{"formula": "CdBeTe2", "sg": "Pna2_1, no. 33", "case": "start: r²SCAN", "xc": "G₀W₀@r2SCAN", "least direct gap by G0W0 from r2SCAN [eV]": 3.12, "excess of the least direct gap over the band gap by G0W0 from r2SCAN [eV]": 0.00}
{"formula": "inverse spinel copper(II) gallate", "sg": "Imma, no. 74", "case": "(100) surface", "xc": "r2SCAN meta-GGA", "ionization energy [eV]": 6.48}
{"formula": "PtTiS4", "sg": "P-3m1", "xc": "HSE06 hybrid DFT", "computed least direct gap [eV]": 1.09, "computed band gap with spin-orbit coupling [eV]": 0.82}
{"formula": "IrOsSbTeSeS", "sg": "Pc", "xc": "r2SCAN meta-GGA", "bulk modulus [GPa]": 151}
{"formula": "BaAc2O4", "sg": "R-3m, no. 166", "case": "(01-15) surface", "xc": "r2SCAN meta-GGA", "remark": "on (01−15), C next to Ac and Ba, H to Ac, Ba and O", "barrier to splitting adsorbed CH4 in r2SCAN [eV]": 0.66, "barrier to splitting gaseous CH4 in r2SCAN [eV]": 0.51, "transition-state energy for splitting CH4 in r2SCAN [eV]": 0.51}
{"formula": "Hf3Zr4TaC4N4", "sg": "I4/mmm, no. 139", "case": "H_i defect", "xc": "r2SCAN meta-GGA", "binding energy of one added H atom [eV]": -1.64, "volume that one added H atom takes up [Å³]": 2.7}
{"formula": "ordered W0.25Mo0.75Te2", "sg": "P6_3/mmc, no. 194", "xc": "r2SCAN+rVV10", "net magnetic moment [μB/atom]": 0.00}
{"formula": "Bi3Ga2RhO9", "sg": "P-3, no. 147", "xc": "HSE06+D3", "computed least direct gap [eV]": 2.73, "computed band gap with spin-orbit coupling [eV]": 2.63, "density [g/cm³]": 7.94, "energy above competing phases [meV/atom]": 89}
{"formula": "Os3As2S4", "sg": "P2_1/c, no. 14", "case": "temperature: 300", "xc": "HSE06 hybrid DFT", "lattice thermal conductivity along c at 300 K by the Boltzmann equation in HSE06 [W/(m K)]": 30.55}
{"formula": "BaZr2Al2O", "sg": "P4/mmm", "xc": "r2SCAN meta-GGA", "volume [Å³/atom]": 22.3}
{"formula": "Pb2NiF6", "sg": "I4/mmm, no. 139", "xc": "r2SCAN+U+rVV10", "largest atomic moment [μB]": 1.72, "magnetisation [T]": 0.00, "lead of parallel spins over the best other order [meV per magnetic atom]": -60}
{"formula": "TlInCl2", "sg": "Amm2, no. 38", "xc": "r2SCAN+rVV10", "formation energy [eV/atom]": -1.10}